1. amorphous SiO2 surface with 4.1 OH groups per square nanometer, reaction O-H* + SiHCl3 → O-SiCl3* + H2 (first ligand exchange), 1.45 nm² supercell: transition-state theory on HSE06-D3(BJ)//r2SCAN+rVV10 with a CCSD(T) cluster correction (remark: r2SCAN+rVV10 missed its lab check on barriers; one patch of a glass that a learned potential made) log10 of the rate constant (s⁻¹) for reaction from the adsorbed state at 300 °C -1.1, log10 of the rate constant (s⁻¹) for reaction from the adsorbed state at 400 °C 0.8
2. otherwise H-covered Si(001)-2×1 with rebonded SB steps, reaction SiH2Cl2(g) → SiHCl2* + H* (dissociative adsorption) at the two atoms of the upper terrace's last dimer (bare Si and bare Si), 4.73 nm² cell: transition-state theory on HSE06-D3(BJ)//r2SCAN+rVV10 (remark: r2SCAN+rVV10 missed its lab check on barriers) log10 of the rate constant in s⁻¹ from the adsorbed state at 800 °C 10.6, log10 of the rate constant in s⁻¹ from the adsorbed state at 1000 °C 10.7
3. H-covered Ge(001)-2×1, with its top layer of Si, reaction H* + H* → H2(g) (recombinative desorption) with one atom from each of two neighbouring top atoms that aren't dimerised (SiH-H and SiH-H), 2.56 nm² cell: transition-state theory on HSE06-D3(BJ)//r2SCAN+rVV10 (remark: r2SCAN+rVV10 missed its lab check on barriers; a lower path may exist) log10 of the rate constant in s⁻¹ at 300 °C -7.8, log10 of the rate constant in s⁻¹ at 400 °C -4.3, log10 of the rate constant in s⁻¹ at 500 °C -1.7